DFT results

HSE gives As_Ga near the Al<sub>2</sub>O<sub>3</sub>/GaAs(001) interface with As termination of the GaAs (8.1 Å into GaAs from interface 2, lower As-terminated (001) GaAs against Al<sub>2</sub>O<sub>3</sub>, site bonded to 4 As) (remark: one site in one model; this method missed its lab check) an ε(+2/+1) − E<sub>VBM</sub>, GaAs of 0.34 eV, a depth of the (+2/+1) level below the GaAs conduction band minimum of 0.91 eV, a defect level (+2/+1) above E<sub>V</sub> of a-Al<sub>2</sub>O<sub>3</sub> of 4.03 eV, an E<sub>C</sub> − E<sub>t</sub> (+2/+1, a-Al<sub>2</sub>O<sub>3</sub>) of 1.40 eV, an ε(+1/0) − E<sub>VBM</sub>, GaAs of 0.68 eV and a depth of the (+1/0) level below the GaAs conduction band minimum of 0.57 eV.